Computed values

| crystal | symmetry | system | functional | remark | result |
|---|---|---|---|---|---|
| Si(100)-(2×1) with H-saturated dimers (1 H on each dimer Si) | - | one impact of a neutral 50 eV Ar atom, incident at 75° from the normal, on a line that passes 1.98 Å from H 1.4 Å above the top and 1.01 Å from H 1.4 Å above the top, slab at 0 K, at the moment of the greatest force on the projectile | r2SCAN | not checked against measurements; one trajectory, not a mean | potential energy (relative to the slab at rest and the projectile far away) 2.50 eV |
| cubic BAs | F-43m | Sc on B's site, net spin 1 μB at charge +1 and 0 μB at charge 0 | HISS | it has rearranged away from the named sites; one vibration describes it poorly; from an extrapolated curve; such values missed their lab check | Huang Rhys factor (charge +1, from the geometry of charge 0) 33 |
| Ru₄₅W₃₀C₂₅ as a non-crystalline solid | - | melt-quenched | PBEsol | some light atoms bonded to each other; a learned potential made the glass | shortest distance from C to the nearest C 1.47 Å; shortest distance from C to the nearest W 2.00 Å; shortest distance from C to the nearest Ru 1.92 Å; shortest distance from W to the nearest W 2.58 Å; shortest distance from W to the nearest Ru 2.27 Å; shortest distance from Ru to the nearest Ru 2.42 Å |
| reaction CH3* → CH2* + H* on Ru/Si-terminated CsCl-type RuSi(110) precovered with 8.2 CH3 per nm² | - | 0.97 nm² cell | optB88-vdW//rev-vdW-DF2 | the same calculation in rev-vdW-DF2 missed its lab check on clean surfaces' barriers; the surface itself rearranges; the layer rearranges into a higher form than its reference, and a lower one may exist | activation barrier from the adsorbed reactant 0.41 eV; reverse activation barrier from the separately adsorbed products 0.48 eV; energy of the transition state less that on the clean surface, both relative to the gas 0.45 eV |
| cubic diamond (C) | - | chlorine on a lattice site (Cl_C), net spin 2 μB at charge +1 and 3 μB at charge 0 | DD-r²SCAN | the spin is unsure | mass-weighted displacement ΔQ between the charge states (+1/0) 1.32 amu^½ Å; largest displacement of an atom between the charge states (+1/0) 0.14 Å |
| B_Ni in a-Ni₅₅W₄₅ | - | mean over sites | r2SCAN | a learned potential made the glass | Bader charge of B -0.69 e; Bader volume of B 9.3 Å³; magnetic moment of B 0 μB; distance from B to its nearest atom 2.13 Å |
| the reaction SiH3N(CH3)2* → N(CH3)2* + SiH3* on Si-terminated NbSi2(10-12) precovered with 9.1 Cl per nm² | - | 1.53 nm² cell | harmonic transition-state theory on rev-vdW-DF2 | this method missed its lab check on clean surfaces' barriers; the layer has a lower arrangement that the search missed; the surface itself rearranges; the layer rearranges into a higher form than its reference, and a lower one may exist; the search may have missed a lower arrangement of the layer; may include a further rebuilding of the surface; may be too fast, as any rise to the separated fragments isn't counted | log10 of the reaction probability per collision from the gas (300 °C, if the layer doesn't block it) -12.6 |
| α-cristobalite SiO₂(101) surface with 4.9 single silanol groups/nm² | - | reaction O-Zr(NMe2)3* + N2H4 → O-Zr(NMe2)2(NHNH2)* + HNMe2 (co-reactant's ligand exchange; following O-H* + Zr(NMe2)4 → O-Zr(NMe2)3* + HNMe2; the grafted Zr is bonded to one O and one OH of the surface), 1.63 nm² cell | r²SCAN+rVV10 | other bonds change too; the starting surface has a lower form | zero-point correction to the reaction energy (from the separated reactants to the separated products) 0.03 eV |
| V₂AlC | P6₃/mmc | vacancy-assisted hafnium migration, on Al's site, paired with a vacancy of Al | optB86b-vdW on r²SCAN geometries | not checked against measurements; activation energies built on it missed their lab check | migration barrier (within the (001) plane) 0.87 eV; top of the highest hop in which the guest moves (above the lowest guest-vacancy pair) 0.87 eV |
| MoSi₂ | I4/mmm | substitutional chromium on the silicon site (Cr_Si) | PBEsol on r²SCAN geometries | not checked against measurements; may not be converged with the cell's size | solution energy (against bulk Cr and bulk Si) 2.77 eV |
| gaseous PtOCl2(CO)2 | - | - | PBE0-D3(BJ)//ωB97X-D3(BJ) | the singlet is spin-contaminated, so the true gap may be twice this; a species has a lower, rearranged form; strong spin-orbit coupling is left out | energy of the singlet relative to the triplet 7.6 kJ/mol |
| amorphous ternary oxide containing indium and gallium in a mole ratio of 2 to 1 | - | O atom (neighbours In at 2.09 Å (which has 6 O), In at 2.19 Å (6 O), In at 2.20 Å (6 O), In at 2.30 Å (5 O); 2.88 Å from the defect) at an O vacancy (charge +2; the missing O was bonded to 4 In; nearest metals In at 1.8 Å, In at 2.3 Å, In at 2.5 Å, In at 2.8 Å and Ga at 3.5 Å), 1 eV broadening, energy scale calibrated to ZnO's measured peak | r²SCAN with a full core hole | not checked against measurements; a learned potential made the glass; includes a lasting rearrangement of the glass | peak cross-section of the O K-edge absorption (1st of 3 peaks) 1.08 Mb; peak cross-section of the O K-edge absorption (2nd of 3 peaks) 0.94 Mb; peak cross-section of the O K-edge absorption (3rd of 3 peaks) 0.41 Mb |
| O vacancy close to the o-HfO₂(100)/a-SiO₂ heterointerface | - | 0.4 Å into the orthorhombic HfO2 from interface 2, at a site bonded to 2 Hf | HSE06 | one site in one model; shallow levels aren't counted | stable charge with the Fermi level at the VBM of orthorhombic HfO2 2 e; stable charge with the Fermi level at the CBM of orthorhombic HfO2 -2 e |
| HfZrO₄ | Pc | aluminum–yttrium complex (Al_Zr–Y_Zr), polar orthorhombic phase, Hf and Zr in alternate (001) planes, charge 0, atom: O with 1 O at 1.50 Å, 1 Al at 1.88 Å and 1 Hf at 2.31 Å, 1.9 Å from the defect | r²SCAN ΔSCF | such values missed their lab check | initial-state part of the O 1s shift (relative to the same site in the perfect crystal) 2.56 eV |
| Hf₀.₅Zr₀.₅O₂ (Pca2₁) doped with Ti at 12.5% of the cation sublattice | - | clamped to the polar phase's (111) plane at -2% biaxial strain, in its own lowest orientation, one quasi-random Hf14Zr14Ti4O64 cell | r²SCAN+rVV10 | not checked against measurements | energy relative to the polar Pca21 film -0.4 meV per formula unit |
| GaAs | F4̄3m | Ni on Ga's site at the As core of the perfect 60° dislocation, Burgers vector 1/2⟨110⟩, line along ⟨110⟩, glide plane (111), core structure: glide set, with a 5/7 ring and a single period, one defect per 16.0 Å of line | dielectric-dependent r²SCAN hybrid on r²SCAN geometries | the same calculation in r2SCAN missed its lab check in Si; includes the potential of a charged line, which depends on the cell | binding energy to the dislocation (positive if they attract, charge -1) 0.43 eV |
| a single Ag adatom on Pt(100) | - | - | transition-state theory on RPBE with r²SCAN+rVV10's prefactor | the same calculation in r2SCAN+rVV10 missed its lab check on barriers; the prefactor is assumed, and may be tenfold off | rate per path of exchange with a surface atom (25 °C) 0.13 s⁻¹; rate per path of exchange with a surface atom (100 °C) 60 s⁻¹; rate per path of exchange with a surface atom (250 °C) 66000 s⁻¹; rate per path of exchange with a surface atom (400 °C) 3.2e+06 s⁻¹ |
| cubic Y2O3 | Ia-3 | Si on Y's site, on the Y site with 6 O neighbours at a mean 2.28 Å, net spin 1 μB at charge 0 and 0 μB at charge -1, in a metastable form at charge 0 | r2SCAN | it has rearranged away from the named sites; one charge is never the lowest (negative U); such barriers missed their lab check, and real ones can be far lower | classical capture barrier from the configuration-coordinate curves (electron capture at charge 0) 0.01 eV; Marcus capture barrier (electron capture at charge 0) 0.01 eV |
| freestanding HfO₂ membrane with (1̄11) faces and 6 cation layers, derived from the monoclinic P21/c polymorph | - | bare, doped with 2 Lu for Hf and 1 O vacancy per 44 Å² cell, dopants in the second cation layer | one-shot HSE06 on r²SCAN+rVV10 orbitals and geometries | not checked against measurements; includes a move of the O vacancy to the surface | solution energy (taking up bixbyite Lu2O3 and giving off monoclinic HfO2) 0.224 eV per Lu |
| reaction Al(N(CH3)2)3* → Al(N(CH3)2)2* + N(CH3)2* on Al/Ni-terminated NiAl(110) precovered with 2.4 Me-amd per nm² | - | 1.64 nm² cell, Me-amd: N,N'-dimethylacetamidinate | rev-vdW-DF2 | this method missed its lab check on clean surfaces' barriers; the saddle has no imaginary mode on a rigid slab; any barrier to entering the layer is left out | energy of the transition state relative to the gas-phase reactant -0.46 eV |
| third intermediate in the aqueous cleavage of the Si-O bond of SiF3-OSn(OH)3 (a cluster model of a silicate of Sn) by HF with H3O⁺ | - | 3 further explicit waters, etchant at 1 mol/L, its parts already together, associative path; at this point: adduct | ωB97M-V/SMD//B3LYP-D4 | - | Si-O Wiberg bond order (bond to the leaving group) 0.44; intrinsic atomic orbital charge on the central Si 2.00 e; intrinsic atomic orbital charge on the leaving O -0.83 e |
| Si0.5Ge0.5(100)-(2×1), with one H on each dimer atom | - | etch step H(g) → H (on its neighbour Si), with the surface's Ge-Si parted (the first reaction of H• near the Ge-Si back bond of (*Si)2(*SiH)GeH), near the site: one Si atom starts bonded to Si at 2.35, Ge at 2.38, Ge at 2.40, Ge at 2.41 Å, 1.22 nm² cell | rev-vdW-DF2//r²SCAN+rVV10 | not checked against measurements; one random arrangement of the alloy | reaction energy (from the separated reactants to the product) -1.34 eV |
| gas-phase protolysis Rh(C2H4)2Cp + PH₃ → Rh(C₂H₄)₂(PH₂) + CpH | - | - | PW6B95-D3(BJ)//ωB97X-D3(BJ) | the same calculation in ωB97M-V missed its lab check on transition metals' reaction enthalpies | reaction enthalpy at 298 K 112.3 kJ/mol |
| luzonite Ga₃AlAs₄ | - | substitutional silicon on the arsenic site (Si_As), an ordered alloy, in the growth that favours it most, with chemical potentials relative to the elements of 0 eV for Si and -0.9 eV for As | r²SCAN with HSE06 band edges | not checked against measurements | formation energy with Fermi level at valence band top (charge 0) 1.16 eV; formation energy with Fermi level at valence band top (charge -1) 1.27 eV; formation energy with Fermi level in mid gap 0.43 eV |
| zinc-blende CdTe | - | fluorine–vacancy complex (F_Te–V_Cd), in its lowest form at each charge | HSE06 | not checked against measurements | lowest principal value of the elastic dipole (positive if it expands the crystal) (charge -1, Fermi level at the valence band top) -9.6 eV; middle principal value of the elastic dipole (positive if it expands the crystal) (charge -1, Fermi level at the valence band top) -5.4 eV; highest principal value of the elastic dipole (positive if it expands the crystal) (charge -1, Fermi level at the valence band top) -5.0 eV |
| interstitial H in a non-crystalline In-Si-Zn mixed oxide (In:Si:Zn = 3:1:2 by moles of metal) | - | - | DD-PBE0 | a learned potential made the glass; not checked against measurements | standard deviation over sites of the lowest single-hop barrier (charge +1, the proton moves to another O) 0.24 eV |
| the fifth transition state in the aqueous cleavage of the Ge-O bond of Ge(OH)F2-OSiH3 (a cluster model of SiGe's oxide) by water | - | 3 further explicit waters, in pure water, associative path; at this point: Ge-O breaks | ωB97M-V/SMD//B3LYP-D4 | - | Ge-O Wiberg bond order (bond to the leaving group) 0.06; intrinsic atomic orbital charge on the central Ge 1.82 e; intrinsic atomic orbital charge on the leaving O -0.91 e |
| gaseous SiF2(NiPr2) | - | name: (diisopropylamido)difluorosilicon | G0W0@ωB97X-D3(BJ)//ωB97X-D3(BJ) | not checked against measurements | binding energy of occupied level 13 (counted from the highest, with levels of like energy grouped) 15.1 eV; binding energy of occupied level 14 (counted from the highest, with levels of like energy grouped) 15.2 eV; binding energy of occupied level 15 (counted from the highest, with levels of like energy grouped) 15.3 eV; binding energy of occupied level 16 (counted from the highest, with levels of like energy grouped) 15.3 eV; binding energy of occupied level 17 (counted from the highest, with levels of like energy grouped) 15.8 eV; binding energy of occupied level 18 (counted from the highest, with levels of like energy grouped) 16.1 eV |
| amorphous InGaZnO4 (cooled at 3 K/ps) | - | O atom (bonded to 2 In, 1 Ga and 1 Zn; 3.40 Å from the defect) at interstitial H (charge +1; as a hydroxyl; nearest metals In at 2.6 Å, In at 2.6 Å, In at 2.6 Å, Zn at 2.7 Å and Zn at 3.0 Å) | r2SCAN | such values missed their lab check; a learned potential made the glass | quadrupole coupling C_Q of ¹⁷O -2.47 MHz; field-gradient asymmetry η 0.21 |
| the reaction Al(N(CH3)2)(hfac)* → Al(N(CH3)2)* + hfac* on Al/Cu-terminated η2-CuAl(001) (axes b < c < a) | - | hfac: hexafluoroacetylacetonate | harmonic transition-state theory on RPBE//rev-vdW-DF2 | the barrier may be too low, as DFT didn't follow the whole path | log10 of the forward rate constant in s⁻¹ (200 °C) -1.4; log10 of the forward rate constant in s⁻¹ (300 °C) 1.3; log10 of the forward rate constant in s⁻¹ (400 °C) 3.1; log10 of the backward rate constant in s⁻¹ (300 °C, per site at unit coverages) 5.5 |
| dissociation of adsorbed Al(CH₃)₂ into adsorbed Al(CH₃) and CH₃ on mixed Al/Rh-terminated RhAl(110) precovered with 9.9 aluminum atoms per nm² | - | 1.01 nm² cell | optB88-vdW//rev-vdW-DF2 | this method puts whole depositions too far uphill | reaction energy (each species adsorbed separately) -1.01 eV |
| interstitial H near the amorphous SiO₂/β-Ga₂O₃(2̄01) interface | - | 1.6 Å into the amorphous SiO2 from interface 2, bonded to 1 O at charge +1, bonded to 1 Ga at charge -1 | TASK | one site in one model; one charge is only metastable; the H stays a proton, with its electrons on the stack's own atoms; its depth differs with its charge; the same calculation in HSE06 missed its lab check | transition level above valence band of β-Ga2O3 (+1/0) 5.86 eV |